Compound  Symmetry  Functional  Remark  Calculated min. direct gap [eV]
ZrPt2S5Se  P3m1  HSE06+D3(BJ)  doubtful: the gap is so narrow that the bands may be crossed or inverted  0.992